Calculated properties

GaAs (F-43m), in shear on (111) along [-1-12], other stresses relaxed / DFT (r2SCAN) (remark: this method missed its lab check) / ideal shear strength (first peak of the true stress): 10.6 GPa / ratio of the ideal strength to the shear modulus: 0.271
AlN (P6₃mc), wurtzite phase, under pure shear stress on the (101̄1) plane in the [1̄21̄0] direction / DFT-PBEsol (remark: the same calculation in r2SCAN missed its lab check) / ideal shear strength (first peak of the true stress): 19.6 GPa
Ge (Fd3̄m), shear plane (111), shear direction [112̄], remaining stresses zero / RPBE (remark: the same calculation in r2SCAN missed its lab check) / ideal shear strength (first peak of the true stress): 4.96 GPa
AlNi (Pm3̄m), shear plane (123), shear direction [1̄1̄1], remaining stresses zero / RPBE (remark: the same calculation in r2SCAN missed its lab check) / ideal shear strength (first peak of the true stress): 7.42 GPa
Au (Fm3̄m), shear plane (001), shear direction [110], remaining stresses zero / DFT (r2SCAN) (remark: this method missed its lab check; in r2SCAN an instability sets in before the peak) / ideal shear strength (first peak of the true stress): 1.71 GPa / ratio of the ideal strength to the shear modulus: 0.072
InP (F4̄3m), shear plane (110), shear direction [001], remaining stresses zero / DFT (r2SCAN) (remark: this method missed its lab check) / ideal shear strength (first peak of the true stress): 11.6 GPa / ratio of the ideal strength to the shear modulus: 0.253
ZnO (P6₃mc), wurtzite phase, under pure shear stress on the (112̄2) plane in the [1̄1̄23] direction / DFT (r2SCAN) (remark: this method missed its lab check) / ideal shear strength (first peak of the true stress): 7.65 GPa / ratio of the ideal strength to the shear modulus: 0.159
W (Im-3m), under a constant hydrostatic pressure of 4 GPa, in shear on (112) along [-1-11], other stresses relaxed, stress and strain counted from the hydrostatic state / DFT-PBEsol (remark: not checked against measurements) / ideal shear strength (first peak of the true stress): 18.9 GPa / engineering shear strain at the peak stress: 17.5 %
MgO (Fm3̄m), shear plane (111), shear direction [112̄], remaining stresses zero / DFT-PBEsol (remark: the same calculation in r2SCAN missed its lab check; in r2SCAN an instability sets in before the peak) / ideal shear strength (first peak of the true stress): 28.0 GPa